DFT results

OH-terminated amorphous Al₂O₃ (7.2 OH nm⁻²), MoCl5 adsorbed on a full inhibitor layer of methanethiol (bound by MeSH + OH* → CH3S* + H2O; 4.5 per nm²), less one molecule per cell,, lateral cell area 1.11 nm², under 10 Pa of gas / transition-state theory on r²SCAN+rVV10 (remark: not checked against measurements; one patch of a glass that a learned potential made; the slab has a lower form; with estimated vibrations) / log10 of the equilibrium fractional coverage by the intact molecule, ignoring reactions (400 °C) -3.5